Calculated properties

Calculations on Sn$_{4}$ZnNi$_{2}$ [C2/m] with r²SCAN+rVV10 yield a V/N of 19.2 Å^3/atom.